r2SCAN predicts that LaZr₂Al in Cmcm has a formation energy of -0.18 eV per atom.

PBEsol predicts that Sr₄InSi₃ in Pmm2 has a formation energy of -0.47 eV per atom.

optB88-vdW predicts that FeTa₂Ga₂ in P4/mbm (remark: doubtful: it includes the strain energy of another functional's geometry) has a formation energy of -0.06 eV per atom.

PBEsol gives ScGaV₂O₈ in P1̄ a formation energy of -2.54 eV per atom.

SevenNet-0 (machine-learned potential) predicts that CrPt2 in Immm (remark: not the ground state; doubtful: it relaxed to a cell whose proportions differ from the given one's by over 8%) has a formation energy of -0.26 eV per atom.

PBEsol predicts that HgMg₂Zn₂STe₄ in P1 has a formation energy of -0.58 eV per atom.

BEEF-vdW gives Mg₅Y in Cmmm a formation energy of -0.05 eV per atom.

SCAN gives Ag₂CuSiO₄ in I4̄ (remark: doubtful: it includes the strain energy of another functional's geometry) a formation energy of -1.31 eV per atom.

r2SCAN gives Nb₃TaO₈ in Pmmm a formation energy of -2.81 eV per atom.

SCAN gives RbAu2As in Cmcm (remark: doubtful: it includes the strain energy of another functional's geometry) a formation energy of -0.48 eV per atom.

r²SCAN+SOC gives MgAgZn₂Se₄ in P1 (remark: doubtful: it includes the strain energy of another functional's geometry) a formation energy of -0.73 eV per atom.

r2SCAN gives Sn₂BAs in Cmcm a formation energy of 0.41 eV per atom.

PBEsol predicts that Cs₂TlBiCl₆ in Fm3̄m has a formation energy of -1.46 eV per atom.

PET-MAD-S 1.6 (machine-learned potential) gives TiAg₃ in P4/nmm a formation energy of -0.04 eV per atom.

PBEsol predicts that WZnAl₂ in I4̄m2 has a formation energy of -0.09 eV per atom.

r2SCAN gives Y₄HfGe₃O₁₄ in R3̄m a formation energy of -3.16 eV per atom.

WC gives LaLuGeN₂O₂ in P3m1 (remark: doubtful: it includes the strain energy of another functional's geometry) a formation energy of -1.70 eV per atom.

MACE-MPA-0 (machine-learned potential) gives UGa in Cmmm (started as Cmcm) a formation energy of 0.07 eV per atom.

PBEsol gives AuCu₂Sn₄ in R3̄m a formation energy of -0.10 eV per atom.

r2SCAN gives CaAg2PbSSe3 in P1 (remark: doubtful: it includes the strain energy of another functional's geometry) a formation energy of -0.66 eV per atom.

HSE06 gives Lu₅BiTe₄ in Immm a formation energy of -1.20 eV per atom.

r2SCAN predicts that Gd3Fe3AlGa2 in Amm2 (remark: doubtful: it includes the strain energy of another functional's geometry) has a formation energy of -0.06 eV per atom.

PBEsol gives CoCuSn₃ in P6₃mc a formation energy of -0.09 eV per atom.

TPSS gives Ti2Fe2Rh2AlGa in P-4m2 (remark: doubtful: it includes the strain energy of another functional's geometry) a formation energy of -0.74 eV per atom.

PET-OMat-S (machine-learned potential) predicts that Ba3Zn6Al3SiGe2 in C2 has a formation energy of -0.32 eV per atom.

MACE-MPA-0 (machine-learned potential) predicts that MnCoSi in P-62m has a formation energy of -0.46 eV per atom.

PBEsol predicts that CrAuTe₄ in P2/m has a formation energy of -0.12 eV per atom.

MACE-MPA-0 (machine-learned potential) gives MgPb₄S₃Se₂ in R3m a formation energy of -0.57 eV per atom.

LAK predicts that Ni₄AuAl₃ in P4/mmm (remark: doubtful: it includes the strain energy of another functional's geometry) has a formation energy of -0.40 eV per atom.

MS-PBEl gives PdAs₂F₁₂ in P1̄ (remark: doubtful: it includes the strain energy of another functional's geometry) a formation energy of -1.71 eV per atom.

HSE06 gives Sr₃Pb₅O₈ in Cm a formation energy of -1.67 eV per atom.

RPA@r²SCAN gives VSnO₂ in R3̄m (remark: doubtful: it includes the strain energy of another functional's geometry) a formation energy of -1.78 eV per atom.